DFT results

MgAl2O4 spinel (Fd-3m) was studied in DFT (r2SCAN), where its mean Bader basin volume (Mg) equals 5.0 Å³, its mean Bader basin volume (Al) equals 3.2 Å³ and its mean Bader basin volume (O) equals 13.7 Å³. Within DFT (r2SCAN), BaMnRhAs2 (I-4m2, No. 119) is found to have a mean Bader basin volume (Ba) of 26.4 Å³, a mean Bader basin volume (Mn) of 12.6 Å³, a mean Bader basin volume (Rh) of 20.1 Å³ and a mean Bader basin volume (As) of 25.0 Å³. MnCuGaAl (Pmmm) was studied in DFT (r2SCAN), where its mean Bader basin volume (Mn) equals 13.2 Å³, its mean Bader basin volume (Cu) equals 14.8 Å³, its mean Bader basin volume (Ga) equals 16.1 Å³ and its mean Bader basin volume (Al) equals 9.4 Å³. Y3Ni7Zn2 (R-3m, No. 166) was studied in DFT (r2SCAN), where its mean Bader basin volume (Y) equals 14.7 Å³, its mean Bader basin volume (Ni) equals 15.0 Å³ and its mean Bader basin volume (Zn) equals 13.5 Å³. Within DFT (r2SCAN), Am3O3S (R-3, No. 148) is found to have a mean Bader basin volume (Am) of 22.1 Å³, a mean Bader basin volume (O) of 14.0 Å³ and a mean Bader basin volume (S) of 28.0 Å³. Within DFT (r2SCAN), CaPd3Bi3 (C2/m, No. 12) is found to have a mean Bader basin volume (Ca) of 14.6 Å³, a mean Bader basin volume (Pd) of 21.2 Å³ and a mean Bader basin volume (Bi) of 28.7 Å³. Within DFT (r2SCAN), MnGa2S4 (manganese gallium sulfide) (I-42m, No. 121) is found to have a mean Bader basin volume (Mn) of 14.1 Å³, a mean Bader basin volume (Ga) of 12.5 Å³ and a mean Bader basin volume (S) of 28.1 Å³. Within DFT (r2SCAN), Ba2GeO4 (Pna21) is found to have a mean Bader basin volume (Ba) of 23.9 Å³, a mean Bader basin volume (Ge) of 7.8 Å³ and a mean Bader basin volume (O) of 15.9 Å³. Within r²SCAN+rVV10, Ba2Pd4AgBi3 (P-4m2) is found to have a mean Bader basin volume (Ba) of 26.6 Å³, a mean Bader basin volume (Pd) of 23.0 Å³, a mean Bader basin volume (Ag) of 21.7 Å³ and a mean Bader basin volume (Bi) of 27.8 Å³. Cs3Sn2GeBr9 (P-3m1, No. 164) was studied in r²SCAN+rVV10, where its mean Bader basin volume (Cs) equals 42.1 Å³, its mean Bader basin volume (Sn) equals 21.6 Å³, its mean Bader basin volume (Ge) equals 16.9 Å³ and its mean Bader basin volume (Br) equals 40.0 Å³. Sc2AgAu2Zn3 (P-4m2) was studied in DFT (r2SCAN), where its mean Bader basin volume (Sc) equals 10.6 Å³, its mean Bader basin volume (Ag) equals 19.7 Å³, its mean Bader basin volume (Au) equals 24.4 Å³ and its mean Bader basin volume (Zn) equals 15.2 Å³. Within DFT (r2SCAN), La2PdAu3Si4 (P-4m2, No. 115) is found to have a mean Bader basin volume (La) of 21.2 Å³, a mean Bader basin volume (Pd) of 19.8 Å³, a mean Bader basin volume (Au) of 23.6 Å³ and a mean Bader basin volume (Si) of 15.2 Å³. Within r²SCAN+rVV10, C18H8BrClF2O3 (P-1, No. 2) is found to have a mean Bader basin volume (C) of 9.5 Å³, a mean Bader basin volume (H) of 6.5 Å³, a mean Bader basin volume (O) of 15.8 Å³, a mean Bader basin volume (Br) of 36.6 Å³, a mean Bader basin volume (Cl) of 27.7 Å³ and a mean Bader basin volume (F) of 16.3 Å³. Within r²SCAN+rVV10, Sr2BiBr (R-3m, No. 166) is found to have a mean Bader basin volume (Sr) of 22.1 Å³, a mean Bader basin volume (Bi) of 58.8 Å³ and a mean Bader basin volume (Br) of 44.8 Å³. Within DFT (r2SCAN), Ru2ZrAl (Fm-3m, No. 225) is found to have a mean Bader basin volume (Ru) of 21.0 Å³, a mean Bader basin volume (Zr) of 12.0 Å³ and a mean Bader basin volume (Al) of 7.2 Å³. Within DFT (r2SCAN), RhPd3Sn4 (Pm) is found to have a mean Bader basin volume (Rh) of 19.2 Å³, a mean Bader basin volume (Pd) of 19.2 Å³ and a mean Bader basin volume (Sn) of 19.1 Å³. ScZrAg6 (C2/m, No. 12) was studied in DFT (r2SCAN), where its mean Bader basin volume (Sc) equals 11.4 Å³, its mean Bader basin volume (Zr) equals 14.8 Å³ and its mean Bader basin volume (Ag) equals 20.0 Å³. In2Ga5Al (P-1, No. 2) was studied in DFT (r2SCAN), where its mean Bader basin volume (In) equals 23.4 Å³, its mean Bader basin volume (Ga) equals 20.8 Å³ and its mean Bader basin volume (Al) equals 13.4 Å³. Within r²SCAN+U, LaTiF6 (Immm, No. 71) is found to have a mean Bader basin volume (La) of 19.7 Å³, a mean Bader basin volume (Ti) of 8.1 Å³ and a mean Bader basin volume (F) of 17.5 Å³. Within DFT (r2SCAN), Ti4Ni4Ge7 (I4/mmm, No. 139) is found to have a mean Bader basin volume (Ti) of 10.9 Å³, a mean Bader basin volume (Ni) of 11.8 Å³ and a mean Bader basin volume (Ge) of 17.0 Å³. LaMnRu (Imma, No. 74) was studied in DFT (r2SCAN), where its mean Bader basin volume (La) equals 21.6 Å³, its mean Bader basin volume (Mn) equals 16.2 Å³ and its mean Bader basin volume (Ru) equals 22.5 Å³. Sc8NiZn2 (C2/m, No. 12) was studied in DFT (r2SCAN), where its mean Bader basin volume (Sc) equals 15.2 Å³, its mean Bader basin volume (Ni) equals 37.0 Å³ and its mean Bader basin volume (Zn) equals 34.9 Å³. BaErAgS3 (C2/m, No. 12) was studied in DFT (r2SCAN), where its mean Bader basin volume (Ag) equals 21.1 Å³, its mean Bader basin volume (Ba) equals 25.9 Å³, its mean Bader basin volume (Er) equals 15.0 Å³ and its mean Bader basin volume (S) equals 28.2 Å³. C19H11BrN2O3 (P-1, No. 2) was studied in r²SCAN+rVV10, where its mean Bader basin volume (C) equals 9.8 Å³, its mean Bader basin volume (H) equals 5.6 Å³, its mean Bader basin volume (O) equals 14.9 Å³, its mean Bader basin volume (N) equals 20.1 Å³ and its mean Bader basin volume (Br) equals 38.6 Å³.